{"formula": "tetragonal Ni6TiSi", "sg": "#123", "xc": "PET-OMat-S (machine-learned potential)", "GH [GPa]": 95.23, "E_Hill [GPa]": 247.1, "c11 [GPa]": 292.8, "c12 [GPa]": 155.1, "c13 [GPa]": 163.4, "c33 [GPa]": 281.8}
{"formula": "orthorhombic ordered Sr2Al2.5Ga0.5", "sg": "#38", "xc": "SevenNet-0 (machine-learned potential)", "GH [GPa]": 12.02, "E_Hill [GPa]": 32.05, "Voigt-Reuss-Hill Poisson ratio ν_VRH": 0.333, "polycrystalline P-wave velocity [km/s]": 3.970, "vt (polycrystal) [km/s]": 1.985, "Debye temperature (elastic) [K]": 212.9}
{"formula": "rhombohedral K5H4Cl", "sg": "#166", "xc": "PET-MAD-S 1.6 (machine-learned potential)", "GH [GPa]": 10.83, "E_Hill [GPa]": 26.10, "c11 [GPa]": 27.01, "c12 [GPa]": 6.27, "c13 [GPa]": 10.20, "c33 [GPa]": 25.54}
{"formula": "tetragonal Be4CsAs3", "sg": "#123", "xc": "DFT-r2SCAN", "GH [GPa]": 36.91, "E_Hill [GPa]": 88.76, "c11 [GPa]": 135.8, "c12 [GPa]": 7.62, "c13 [GPa]": 22.41}
{"formula": "rhombohedral AgCo4Ti3", "sg": "#166", "case": "in the unit cell of Ti3Co4Cu", "xc": "PET-OMat-S (machine-learned potential)", "GH [GPa]": 57.42, "E_Hill [GPa]": 157.8, "c11 [GPa]": 316.0, "c12 [GPa]": 170.8, "c13 [GPa]": 149.8, "c33 [GPa]": 311.0}
{"formula": "InScGe2O7", "sg": "C2", "case": "on the lattice of YScGe2O7", "xc": "MACE-MPA-0+D3(BJ) (machine-learned potential)", "GH [GPa]": 49.51, "E_Hill [GPa]": 130.8, "Voigt-Reuss-Hill Poisson ratio ν_VRH": 0.321, "polycrystalline P-wave velocity [km/s]": 6.291, "vt (polycrystal) [km/s]": 3.231, "Debye temperature (elastic) [K]": 455.0}
{"formula": "CsErTe2", "sg": "R-3m", "xc": "MACE-MPA-0 (machine-learned potential)", "GH [GPa]": 15.23, "E_Hill [GPa]": 38.11, "c11 [GPa]": 47.69, "c12 [GPa]": 11.73, "c13 [GPa]": 15.16, "c33 [GPa]": 51.02}
{"formula": "monoclinic AlIrCa2O6", "sg": "#12", "xc": "MACE-MPA-0 (machine-learned potential)", "GH [GPa]": 55.29, "E_Hill [GPa]": 149.1, "Voigt-Reuss-Hill Poisson ratio ν_VRH": 0.348, "polycrystalline P-wave velocity [km/s]": 6.353, "vt (polycrystal) [km/s]": 3.066, "Debye temperature (elastic) [K]": 459.1}
{"formula": "orthorhombic SrB2S4", "sg": "#66", "xc": "DFT-PBEsol", "GH [GPa]": 27.04, "E_Hill [GPa]": 68.21, "relative energy vs. the R-3 polymorph [meV atom⁻¹]": -65.24, "Voigt-Reuss-Hill Poisson ratio ν_VRH": 0.261, "polycrystalline P-wave velocity [km/s]": 5.302}
{"formula": "cubic ZrSrF6", "sg": "#225", "xc": "PET-OMat-S (machine-learned potential)", "GH [GPa]": 18.06, "E_Hill [GPa]": 48.13, "c11 [GPa]": 125.2, "c12 [GPa]": 9.24, "c44 [GPa]": 5.98, "Voigt-Reuss-Hill Poisson ratio ν_VRH": 0.333}
{"formula": "CaLa3Pt2Si2", "sg": "P-1", "xc": "PET-MAD-S 1.6 (machine-learned potential)", "GH [GPa]": 17.21, "E_Hill [GPa]": 47.10, "highest Γ-point phonon frequency of the simulation cell [1/cm]": 256.9, "energy difference ΔE with respect to the Pm ordered configuration [meV atom⁻¹]": 4.038, "Voigt-Reuss-Hill Poisson ratio ν_VRH": 0.368, "polycrystalline P-wave velocity [km/s]": 3.337}
{"formula": "tetragonal Al2Ni5Co", "sg": "#139", "xc": "PET-OMat-S (machine-learned potential)", "GH [GPa]": 77.57, "E_Hill [GPa]": 203.4, "c11 [GPa]": 320.4, "c12 [GPa]": 61.48, "c13 [GPa]": 151.6, "c33 [GPa]": 246.6}
{"formula": "Au2PSe", "sg": "R-3m", "xc": "PET-MAD-S 1.6 (machine-learned potential)", "GH [GPa]": 20.32, "E_Hill [GPa]": 57.52, "c11 [GPa]": 145.6, "c12 [GPa]": 91.87, "c13 [GPa]": 105.7, "c33 [GPa]": 124.6}
{"formula": "orthorhombic Mg3SSeTe", "sg": "#44", "xc": "BLYP+D3(BJ)", "GH [GPa]": 14.31, "E_Hill [GPa]": 39.08, "Voigt-Reuss-Hill Poisson ratio ν_VRH": 0.366, "polycrystalline P-wave velocity [km/s]": 4.560, "vt (polycrystal) [km/s]": 2.097}
{"formula": "orthorhombic AlCuCo3Ti", "sg": "#38", "xc": "MACE-MPA-0 (machine-learned potential)", "GH [GPa]": 58.00, "E_Hill [GPa]": 155.7, "Voigt-Reuss-Hill Poisson ratio ν_VRH": 0.342, "polycrystalline P-wave velocity [km/s]": 5.824, "vt (polycrystal) [km/s]": 2.854, "Debye temperature (elastic) [K]": 414.0}
{"formula": "rhombohedral NbAg3S3Se", "sg": "#160", "xc": "PET-OMat-S (machine-learned potential)", "GH [GPa]": 11.98, "E_Hill [GPa]": 30.76, "c11 [GPa]": 39.06, "c12 [GPa]": 14.52, "c13 [GPa]": 18.22, "c33 [GPa]": 33.58}
{"formula": "CoCuO4", "sg": "Cmmm", "xc": "MACE-MPA-0 (machine-learned potential)", "remark": "doubtful: the cell is unstable against strain in DFT", "GH [GPa]": 31.38, "E_Hill [GPa]": 88.13, "Voigt-Reuss-Hill Poisson ratio ν_VRH": 0.404, "polycrystalline P-wave velocity [km/s]": 6.001, "vt (polycrystal) [km/s]": 2.405, "Debye temperature (elastic) [K]": 382.7}
{"formula": "monoclinic Cd3Pb3SeTe5", "sg": "#8", "xc": "MACE-MPA-0 (machine-learned potential)", "GH [GPa]": 8.84, "E_Hill [GPa]": 22.41, "Voigt-Reuss-Hill Poisson ratio ν_VRH": 0.267, "polycrystalline P-wave velocity [km/s]": 2.011, "vt (polycrystal) [km/s]": 1.134, "Debye temperature (elastic) [K]": 116.3}
{"formula": "rhombohedral AlCuAg2Sc4", "sg": "#166", "xc": "PET-OMat-S (machine-learned potential)", "GH [GPa]": 33.11, "E_Hill [GPa]": 87.28, "c11 [GPa]": 133.9, "c12 [GPa]": 61.90, "c13 [GPa]": 44.24, "c33 [GPa]": 149.9}
{"formula": "rhombohedral ZnFr4P2", "sg": "#166", "case": "in the unit cell of Fr4CdP2", "xc": "DFT-PBEsol", "GH [GPa]": 6.03, "E_Hill [GPa]": 15.33, "c11 [GPa]": 20.78, "c12 [GPa]": 8.67, "c13 [GPa]": 4.61}
{"formula": "monoclinic SnPb5Te6", "sg": "#12", "xc": "GFN1-xTB (tight binding)", "GH [GPa]": 52.04, "E_Hill [GPa]": 132.6, "Voigt-Reuss-Hill Poisson ratio ν_VRH": 0.274, "polycrystalline P-wave velocity [km/s]": 4.282, "vt (polycrystal) [km/s]": 2.391, "Debye temperature (elastic) [K]": 257.4}
{"formula": "CsAgC2", "sg": "P42/mmc", "xc": "DFT-r2SCAN", "GH [GPa]": 10.52, "E_Hill [GPa]": 27.55, "c11 [GPa]": 131.5, "c12 [GPa]": 4.76, "c13 [GPa]": 7.46}
{"formula": "PtSe2", "sg": "R-3m", "xc": "vdW-DF2", "GH [GPa]": 13.45, "E_Hill [GPa]": 35.41, "c11 [GPa]": 109.3, "c12 [GPa]": 34.09, "c13 [GPa]": 12.17}
{"formula": "RhAl2", "sg": "Fm-3m", "xc": "PET-MAD-S 1.6 (machine-learned potential)", "GH [GPa]": 30.34, "E_Hill [GPa]": 83.82, "c11 [GPa]": 172.0, "c12 [GPa]": 90.43, "c44 [GPa]": 24.85, "Voigt-Reuss-Hill Poisson ratio ν_VRH": 0.381}